Simulation summary

Pb3C2Ge in Cmc21, no. 36, pressurized to 8 GPa by TPSS -> average DOS within approximately ±0.4 eV of the Fermi level 0.317 states/eV per atom
MnFePtNi9 in P4mm by PBEsol -> average DOS within approximately ±0.4 eV of the Fermi level 1.106 states/eV per atom, spin polarization near the Fermi level -38.25 %, maximum atom-resolved spin moment 3.138 μ_B
CaMg9Co2 in P6/mmm, no. 191, ε_[1-100] = -1.6%, uniaxial by PBE -> average DOS within approximately ±0.4 eV of the Fermi level 0.742 states/eV per atom, energy difference ΔE with respect to the unstrained lattice 0.302 meV atom⁻¹, uniaxial tensile stress (negative in compression) -0.645 GPa
NbW4Ge3Si7 in Cm, no. 8 by PBEsol -> average DOS within approximately ±0.4 eV of the Fermi level 0.246 states/eV per atom
NbMoV2O8 in Pmmm, no. 47, ε_biax = +1.6% in the (001) plane by PBEsol -> average DOS within approximately ±0.4 eV of the Fermi level 0.557 states/eV per atom, spin polarization near the Fermi level 58.77 %, maximum atom-resolved spin moment 1.554 μ_B
nickel rhodite (NiRh2O4) in Fd-3m, no. 227 by TPSS (remark: not the ground state) -> average DOS within approximately ±0.4 eV of the Fermi level 0.615 states/eV per atom, maximum atom-resolved spin moment 1.365 μ_B
HfTi3Si8 in Pmm2 by PBEsol -> average DOS within approximately ±0.4 eV of the Fermi level 0.270 states/eV per atom
Nb3Si in I-4, no. 82, under biaxial strain of -2.25% in the (001) plane, other dimensions fixed by PBE -> average DOS within approximately ±0.4 eV of the Fermi level 0.711 states/eV per atom, energy difference ΔE with respect to the unstrained lattice 19.68 meV atom⁻¹, direction-averaged in-plane stress σip (positive for tension) -8.555 GPa
hexagonal cupric selenide, starting from the P63/mmc structure by PBE+D3 -> average DOS within approximately ±0.4 eV of the Fermi level 0.370 states/eV per atom
MgCd2CoO4 in Cm, no. 8, ε_[001] = -4.5%, uniaxial by PBEsol -> average DOS within approximately ±0.4 eV of the Fermi level 0.329 states/eV per atom, maximum atom-resolved spin moment 2.207 μ_B, energy difference ΔE with respect to the unstrained lattice 6.296 meV atom⁻¹, uniaxial tensile stress (negative in compression) -2.759 GPa
Ti2MoAlC2 in P63mc, at 7.5 GPa by PBE -> average DOS within approximately ±0.4 eV of the Fermi level 0.344 states/eV per atom
ordered Hf0.5Ti0.5WO4 in Cmmm, no. 65, ε_[001] = -0.5%, uniaxial by PBEsol -> average DOS within approximately ±0.4 eV of the Fermi level 0.408 states/eV per atom, energy difference ΔE with respect to the unstrained lattice 0.333 meV atom⁻¹, uniaxial tensile stress (negative in compression) -1.669 GPa